Simulation summary

Ca2ScPt7As3 (I-4m2), (001) surface / DFT (r2SCAN) / surface energy: 1.07 J/m²
Mn3Au11 (C2/m), (10-1) surface / DFT (r2SCAN) / surface energy: 1.20 J/m²
Cs2GeF6 (Fm-3m), (110) surface / DFT (r2SCAN) / surface energy: 0.17 J/m²
B2MoNi(113) surface (Pnma), non-spin-polarized / DFT (r2SCAN) / surface energy: 2.70 J/m²
GaMg2N4Sb(110) surface (Pc) / DFT (r2SCAN) (remark: may be polar) / surface energy: 1.55 J/m²
Ca3SbN (Pm-3m), (210) surface / DFT (r2SCAN) / surface energy: 1.10 J/m²
CsIn3O5(101) surface (Pnma) / DFT (r2SCAN) / surface energy: 0.59 J/m²
In8Mg2Ni(101) surface (P4/mmm), non-spin-polarized / DFT (r2SCAN) (remark: perhaps lowered by a distortion) / surface energy: 0.54 J/m²
Ti2Pt (I4/mmm), (110) surface / DFT (r2SCAN) / surface energy: 2.07 J/m²
Ta4Ir5 (I4/mmm), (100) surface / DFT (r2SCAN) / surface energy: 2.96 J/m²
Cu2SnTe3(031) surface (Imm2) / r2SCAN+rVV10 / surface energy: 0.44 J/m²
Al4NiSr(041) surface (Cmcm), non-spin-polarized / DFT (r2SCAN) / surface energy: 0.99 J/m²